Simulation summary

Task: estimate the DFT-r2SCAN result for Tm2SrS4 (Pnma).
Answer: mean atoms-in-molecules (AIM) basin volume for Sr 18.7 Å³, mean atoms-in-molecules (AIM) basin volume for Tm 14.4 Å³ and mean atoms-in-molecules (AIM) basin volume for S 29.7 Å³

Task: estimate the DFT-r2SCAN result for PdY2CaO6 (P21/c).
Answer: m_e* 3.20 m₀

Q: What does r²SCAN+U give for CoBaO2Br (Cmcm)?
A: The main component V_zz of the EFG tensor at Br is 1.82 ×10²¹ V/m², the quadrupole asymmetry parameter for bromine is 0.12, the absolute value of eQV_zz/h at the bromine nucleus is 13.6 MHz and the highest nuclear quadrupole resonance frequency of bromine is 6.79 MHz.

Task: estimate the DFT-r2SCAN result for Nb2CoAu (P4/mmm).
Answer: closest Nb–Co contact distance 2.66 angstrom and shortest Au–Au distance 2.80 angstrom